Calculated properties

InZr3N2 (P6_3/mmc, hexagonal), (0001) face; PET-MAD, on structures that it relaxed and DFT didn't (remark: on the Zr side of (0001), next to Zr); ΔE‡(NH3* dissociation, MLIP//MLIP): 0.43 eV; MLIP transition-state energy for NH3 dissociation on MLIP-relaxed structures: -0.479 eV; machine-learned force field (MLFF) energy of side-by-side NH3 dissociation products at MLFF-optimized geometries: -2.94 eV